DFT results

Cu₃InTiSe₄ (P4̄3m, cubic) | LDA (remark: doubtful) | hole eff. mass (directional harmonic avg.) 3.425 m0
FrLiAg₂S₂ (C2/m, monoclinic) | r2SCAN | hole eff. mass (directional harmonic avg.) 0.745 m0 | median photon energy of the optical transitions 5.540 eV | enthalpy of mixing ΔH_mix from the P3̄m1 end members FrLi₃S₂ and FrAg₃S₂ -13.91 meV per atom
Ba₂SiTe₄ (Ama2, orthorhombic) | SCAN (remark: doubtful) | hole eff. mass (directional harmonic avg.) 1.398 m0
K₄InBrCl₄ (Cm, monoclinic) | vdW-DF2 | hole eff. mass (directional harmonic avg.) 1.034 m0
Po₃Bi₂ (R3̄m, rhombohedral) | TASK | hole eff. mass (directional harmonic avg.) 0.071 m0
NaAlPo₂ (I4/mcm, tetragonal) | mBEEF (remark: doubtful) | hole eff. mass (directional harmonic avg.) 0.408 m0
NaTaBr₆ (C2/m, monoclinic) | HISS+SOC (remark: doubtful) | hole eff. mass (directional harmonic avg.) 1.728 m0
Pb₇S₅Se₂ (P1̄, triclinic) | HISS (remark: doubtful) | hole eff. mass (directional harmonic avg.) 0.146 m0
ordered Sc₀.₂₅In₀.₅Al₀.₂₅N (R3m, rhombohedral) | r2SCAN (remark: doubtful) | hole eff. mass (directional harmonic avg.) 0.624 m0
GeBiSbTe₄ (C2/m, monoclinic), atomically thin sheet, 1 layer | rev-vdW-DF2 | hole eff. mass (directional harmonic avg.) 0.461 m0
PbZnTe₂ (P3m1, trigonal), atomically thin sheet, 2 layers | rVV10 | hole eff. mass (directional harmonic avg.) 0.803 m0
ordered KO₃I₀.₅Br₀.₅ (R3m, rhombohedral) | r2SCAN | hole eff. mass (directional harmonic avg.) 1.021 m0 | frequency of the highest optical mode at Γ in the computed cell 806.3 cm^-1